crystal & symmetry & system & theory & remark & result \\
\hline
GaAl7N8 & Cm & Sn on Al's site, an ordered alloy, on the 4b site with 4 N neighbours at a mean 1.89 Å & hybrid DFT (HSE06) & - & minimum Sn–N interatomic distance in charge state +1 2.01 Å; Sn off-site displacement, q = +1 0.02 Å; minimum Sn–N interatomic distance in charge state -1 2.13 Å; Sn off-site displacement, q = -1 0.11 Å \\
alpha-trisilicon tetranitride & No. 159 & substitutional tin on the silicon site, Wyckoff 6c, CN = 4 (N), d$_{avg}$ = 1.74 Å & DFT (r2SCAN) & this charge state isn't settled & minimum Sn–N interatomic distance in charge state +1 1.94 Å; Sn off-site displacement, q = +1 0.15 Å \\